At the DFT-PBE level, Al₃Zr₃Y₂ (Amm2) ((010) biaxial strain, ε = +2%) shows a unit cell dimension a of 5.107 angstrom, a length of lattice vector b of 6.357 angstrom, a lattice constant c of 11.29 angstrom, a volumetric mass density of 4.824 g/cm3, a mean distance to the closest neighbouring atom of 3.000 angstrom and a shortest center-to-vertex distance in the Al coordination polyhedron of 2.943 angstrom.
At the PBE+U level, Gd2LaAu4Al4 (Immm) shows a unit cell dimension a of 4.081 angstrom, a length of lattice vector b of 4.548 angstrom and a lattice constant c of 26.26 angstrom.